First-principles data

low-density amorphous InGaZnO4 (4.75 g/cm³), O atom (bonded to 2 Ga and 1 Zn; 2.74 Å from the defect) at interstitial H (charge -1; as a hydroxyl; nearest metals Zn at 2.5 Å, In at 2.8 Å, Ga at 2.9 Å, In at 2.9 Å and Ga at 3.5 Å) | r2SCAN (remark: such values missed their lab check; a learned potential made the glass; it may ionize in a larger cell; metals trap two of the electrons, and in HSE06 such forms are almost never as stable as charge +1; includes a lasting rearrangement of the glass) | ¹⁷O NMR quadrupolar coupling parameter C_Q: 5.41 MHz | EFG asymmetry parameter η: 0.44
amorphous In-Ga-Zn oxide (In:Ga:Zn = 1:4:1), O atom (bonded to 3 Ga; 3.63 Å from the defect) at interstitial H (charge -1; as H on metal; nearest metals Ga at 1.6 Å, Ga at 1.7 Å, Ga at 2.9 Å, Ga at 3.1 Å and Ga at 3.2 Å) | LAK on r2SCAN geometries (remark: such values missed their lab check; a learned potential made the glass; usually not the lowest form at this charge) | ¹⁷O NMR quadrupolar coupling parameter C_Q: 4.92 MHz
a-In–Ga–Zn–O with cation ratio In:Ga:Zn = 2:1:1, O atom (bonded to 1 In, 1 Ga and 1 Zn; 3.24 Å from the defect) at interstitial H (charge +1; as a hydroxyl; nearest metals In at 2.4 Å, In at 2.5 Å, Ga at 2.6 Å, In at 2.8 Å and In at 3.0 Å) | LAK on r2SCAN geometries (remark: such values missed their lab check; a learned potential made the glass) | ¹⁷O NMR quadrupolar coupling parameter C_Q: 4.13 MHz
a-In–Ga–Zn–O with cation ratio In:Ga:Zn = 1:2:1, O atom (bonded to 1 In and 2 Ga at 1.84 to 2.24 Å), defect-free quenched configuration #3 | r2SCAN with semicore states (remark: such values missed their lab check; a learned potential made the glass) | ¹⁷O NMR quadrupolar coupling parameter C_Q: 5.54 MHz